Calculated properties

r²SCAN gives an O atom (bonded to 2 In and 1 Ga; 3.06 Å from the defect) at interstitial H (charge -1; as a hydroxyl; nearest metals Ga at 2.5 Å, Ga at 2.6 Å, In at 2.6 Å, Ga at 2.8 Å and In at 2.8 Å) in amorphous In-Ga oxide (In:Ga = 1:2) (remark: such values missed their lab check; a learned potential made the glass; metals trap two of the electrons, and in HSE06 such forms are almost never as stable as charge +1; includes a lasting rearrangement of the glass) a ¹⁷O C_Q of 6.21 MHz and an asymmetry parameter η of the electric field gradient tensor of 0.50. r²SCAN gives an O atom (bonded to 3 In; 2.38 Å from the defect) at an O vacancy with one H 2.3 Å away (charge -1; as H on metal; the missing O was bonded to 3 In; the metals nearest to the vacant site are In at 1.5 Å, In at 1.9 Å, In at 2.3 Å, In at 3.1 Å and In at 3.5 Å) in a-InGaZnO (In:Ga:Zn = 10:1:1) (remark: such values missed their lab check; a learned potential made the glass; it may ionize in a larger cell; metals trap two of the electrons, and in HSE06 such forms are almost never as stable as charge +1) a ¹⁷O C_Q of 5.42 MHz and an asymmetry parameter η of the electric field gradient tensor of 0.22. r²SCAN gives an O atom (bonded to 2 In and 1 Ga at 1.82 to 2.09 Å) in a-InGaZnO (In:Ga:Zn = 1:2:1) (quenched, defect-free, sample ID 8) (remark: such values missed their lab check; a learned potential made the glass) a ¹⁷O C_Q of 5.19 MHz and an asymmetry parameter η of the electric field gradient tensor of 0.36. HSE06 on r2SCAN geometries predicts that an O atom (bonded to 3 In at 2.07 Å) in amorphous In-Ga oxide (In:Ga = 2:1) (defect-free, quenched sample 6) (remark: such values missed their lab check; a learned potential made the glass) has a ¹⁷O C_Q of 6.11 MHz. HSE06 on r2SCAN geometries predicts that an O atom (bonded to 4 In at 2.11 to 2.19 Å) in a-In-Ga-O (cation ratio In:Ga = 3:1) (quenched, defect-free, sample ID 6) (remark: such values missed their lab check; a learned potential made the glass) has a ¹⁷O C_Q of -1.92 MHz. r²SCAN predicts that an O atom (of a hydroxyl; neighbours Ga at 1.89 Å (which has 4 O), Zn at 2.01 Å (4 O), Zn at 2.25 Å (4 O); H at 1.011 Å; 1.01 Å from the defect) at interstitial H (charge +1; as a hydroxyl; nearest metals Ga at 2.3 Å, Zn at 2.4 Å, Zn at 2.5 Å, Ga at 2.7 Å and Ga at 2.8 Å) in a-Ga-Zn-O (cation ratio Ga:Zn = 1:1) (remark: such values missed their lab check; a learned potential made the glass; the sign means little, as η is near 1) has a ¹⁷O C_Q of 4.32 MHz and an asymmetry parameter η of the electric field gradient tensor of 0.76. r²SCAN predicts that an O atom (bonded to 2 In and 2 Zn; 3.44 Å from the defect) at an O vacancy (charge 0; the missing O was bonded to 4 Zn; nearest metals Zn at 1.4 Å, Zn at 1.6 Å, Zn at 1.7 Å, Zn at 2.3 Å and Zn at 3.1 Å) in a-In-Zn-O (cation ratio In:Zn = 1:2) (remark: such values missed their lab check; a learned potential made the glass) has a ¹⁷O C_Q of 1.70 MHz and an asymmetry parameter η of the electric field gradient tensor of 0.67. HSE06 on r2SCAN geometries gives an O atom (bonded to 1 In, 1 Ga and 1 Zn; 3.35 Å from the defect) at interstitial H (charge -1; as a hydroxyl; nearest metals Ga at 2.4 Å, Ga at 2.4 Å, Ga at 2.5 Å, In at 2.6 Å and Ga at 2.8 Å) in a-InGaZnO (In:Ga:Zn = 1:4:1) (remark: such values missed their lab check; a learned potential made the glass; metals trap two of the electrons, and in HSE06 such forms are almost never as stable as charge +1; includes a lasting rearrangement of the glass) a ¹⁷O C_Q of 3.42 MHz. r²SCAN predicts that an O atom (bonded to 2 In and 1 Zn at 1.93 to 2.14 Å) in a-In-Zn-O (cation ratio In:Zn = 2:1) (quenched, defect-free, sample ID 4) (remark: such values missed their lab check; a learned potential made the glass) has a ¹⁷O C_Q of 5.75 MHz and an asymmetry parameter η of the electric field gradient tensor of 0.45. r²SCAN gives an O atom (bonded to 2 Ga and 1 Zn; 2.20 Å from the defect) at an O vacancy with one H 4.1 Å away (charge -1; as H on metal; the missing O was bonded to 2 Ga and 1 Zn; the metals nearest to the vacant site are Zn at 1.3 Å, Ga at 1.4 Å, Ga at 2.5 Å, Ga at 3.3 Å and Ga at 3.7 Å) in a-Ga-Zn-O (cation ratio Ga:Zn = 2:1) (remark: such values missed their lab check; a learned potential made the glass; metals trap two of the electrons; includes a lasting rearrangement of the glass) a ¹⁷O C_Q of 4.62 MHz and an asymmetry parameter η of the electric field gradient tensor of 0.15. r²SCAN predicts that an O atom (bonded to 3 Ga at 1.89 to 1.96 Å) (the higher in coupling of 2 such) in amorphous Ga-Zn oxide (Ga:Zn = 5:1) (defect-free, quenched sample 4) (remark: such values missed their lab check; a learned potential made the glass) has a ¹⁷O C_Q of 5.49 MHz and an asymmetry parameter η of the electric field gradient tensor of 0.59. HSE06 on r2SCAN geometries gives an O atom (bonded to 3 Ga; 2.23 Å from the defect) at interstitial H (charge -1; as a hydroxyl; nearest metals Ga at 2.5 Å, In at 2.7 Å, Ga at 2.7 Å, Ga at 2.9 Å and Ga at 2.9 Å) in a-In-Ga-O (cation ratio In:Ga = 1:5) (remark: such values missed their lab check; a learned potential made the glass; metals trap two of the electrons, and in HSE06 such forms are almost never as stable as charge +1) a ¹⁷O C_Q of 4.42 MHz. HSE06 on r2SCAN geometries gives an O atom (bonded to 4 In at 2.12 to 2.28 Å) in a-InGaZnO (In:Ga:Zn = 5:1:3) (quenched, defect-free, sample ID 6) (remark: such values missed their lab check; a learned potential made the glass) a ¹⁷O C_Q of 2.05 MHz. r²SCAN predicts that an O atom (bonded to 2 Ga and 1 Zn; 3.10 Å from the defect) at an O vacancy (charge +2; the missing O was bonded to 4 Zn; nearest metals Zn at 2.2 Å, Zn at 2.5 Å, Zn at 2.6 Å, Ga at 3.3 Å and Ga at 3.6 Å) in a-InGaZnO (In:Ga:Zn = 1:1:2) (remark: such values missed their lab check; a learned potential made the glass) has a ¹⁷O C_Q of 5.41 MHz and an asymmetry parameter η of the electric field gradient tensor of 0.06. HSE06 on r2SCAN geometries gives an O atom (bonded to 1 In, 1 Ga and 2 Zn; 3.84 Å from the defect) at an O vacancy (charge +2; the missing O was bonded to 2 In, 1 Ga and 1 Zn; nearest metals Zn at 2.2 Å, In at 2.3 Å, In at 2.3 Å, Ga at 2.9 Å and Ga at 3.2 Å) in a-InGaZnO (In:Ga:Zn = 1:3:2) (remark: such values missed their lab check; a learned potential made the glass) a ¹⁷O C_Q of -2.69 MHz. r²SCAN predicts that an O atom (bonded to 4 In; 3.12 Å from the defect) at interstitial H (charge +1; as a hydroxyl; nearest metals In at 2.4 Å, In at 2.7 Å, In at 2.7 Å, In at 2.8 Å and In at 2.8 Å) in amorphous form of In$_{2}$O$_{3}$ (remark: such values missed their lab check; a learned potential made the glass) has a ¹⁷O C_Q of -1.17 MHz and an asymmetry parameter η of the electric field gradient tensor of 0.54. LAK on r2SCAN geometries predicts that an O atom (bonded to 1 Ga and 2 Zn; to 2 Ga and 2 Zn without the defect; 3.68 Å from the defect) at an O vacancy (charge +2; the missing O was bonded to 1 Ga and 2 Zn; nearest metals Zn at 1.8 Å, Ga at 1.9 Å, Zn at 2.2 Å, Ga at 3.1 Å and Zn at 3.4 Å) in a-Ga-Zn-O (cation ratio Ga:Zn = 1:2) (remark: such values missed their lab check; a learned potential made the glass; includes a lasting rearrangement of the glass) has a ¹⁷O C_Q of -4.73 MHz. HSE06 on r2SCAN geometries gives an O atom (bonded to 3 In; 3.86 Å from the defect) at interstitial H (charge +1; as a hydroxyl; nearest metals In at 2.4 Å, In at 2.4 Å, Ga at 2.4 Å, Zn at 2.6 Å and Zn at 3.2 Å) in a-InGaZnO (In:Ga:Zn = 3:1:2) (remark: such values missed their lab check; a learned potential made the glass) a ¹⁷O C_Q of 4.44 MHz. LAK on r2SCAN geometries predicts that an O atom (bonded to 3 In; 3.45 Å from the defect) at an O vacancy holding two H (charge 0; as two H on metals; the missing O was bonded to 4 In; nearest metals In at 2.1 Å, In at 2.2 Å, In at 2.4 Å, In at 2.6 Å and In at 3.8 Å) in a-InGaZnO (In:Ga:Zn = 3:1:1) (remark: such values missed their lab check; a learned potential made the glass; the structure isn't a minimum in HSE06) has a ¹⁷O C_Q of 5.02 MHz. LAK on r2SCAN geometries predicts that an O atom (bonded to 1 In, 2 Ga and 1 Zn; 2.53 Å from the defect) at an O vacancy with one H 4.0 Å away (charge +1; as H on metal; the missing O was bonded to 1 In and 2 Zn; the metals nearest to the vacant site are Zn at 1.8 Å, In at 2.2 Å, Zn at 2.3 Å, In at 2.8 Å and Ga at 3.1 Å) in non-crystalline InGaZnO$_{4}$ formed by cooling at 270 kelvin per picosecond (remark: such values missed their lab check; a learned potential made the glass; includes a lasting rearrangement of the glass) has a ¹⁷O C_Q of 1.71 MHz. HSE06 on r2SCAN geometries predicts that an O atom (bonded to 2 In and 2 Zn; 3.84 Å from the defect) at an O vacancy with one H 4.0 Å away (charge -1; as H on metal; the missing O was bonded to 4 Zn; the metals nearest to the vacant site are In at 1.9 Å, Zn at 2.0 Å, Zn at 2.0 Å, Zn at 2.0 Å and In at 3.2 Å) in a-In-Zn-O (cation ratio In:Zn = 1:5) (remark: such values missed their lab check; a learned potential made the glass; it may ionize in a larger cell; metals trap two of the electrons, and in HSE06 such forms are almost never as stable as charge +1) has a ¹⁷O C_Q of -3.07 MHz. r²SCAN gives an O atom (bonded to 4 In; 3.69 Å from the defect) at an O vacancy (charge +2; the missing O was bonded to 2 In and 1 Ga; nearest metals In at 2.0 Å, Ga at 2.1 Å, In at 2.7 Å, Zn at 3.1 Å and Ga at 3.1 Å) in a-InGaZnO (In:Ga:Zn = 4:1:1) (remark: such values missed their lab check; a learned potential made the glass) a ¹⁷O C_Q of 3.03 MHz and an asymmetry parameter η of the electric field gradient tensor of 0.48. HSE06 on r2SCAN geometries predicts that an O atom (bonded to 4 In; 3.08 Å from the defect) at interstitial H (charge -1; as a hydroxyl; nearest metals Zn at 2.5 Å, In at 2.6 Å, In at 2.9 Å, In at 2.9 Å and In at 3.0 Å) in a-In-Zn-O (cation ratio In:Zn = 5:1) (remark: such values missed their lab check; a learned potential made the glass; it may ionize in a larger cell; metals trap two of the electrons, and in HSE06 such forms are almost never as stable as charge +1) has a ¹⁷O C_Q of 1.77 MHz. HSE06 on r2SCAN geometries gives an O atom (bonded to 1 Ga and 3 Zn; 2.67 Å from the defect) at an O vacancy with one H 2.9 Å away (charge -1; as H on metal; the missing O was bonded to 1 Ga and 2 Zn; the metals nearest to the vacant site are Ga at 1.5 Å, Zn at 1.7 Å, Zn at 1.8 Å, Zn at 2.7 Å and Ga at 3.3 Å) in a-InGaZnO (In:Ga:Zn = 1:3:6) (remark: such values missed their lab check; a learned potential made the glass; metals trap two of the electrons, and in HSE06 such forms are almost never as stable as charge +1) a ¹⁷O C_Q of 3.63 MHz.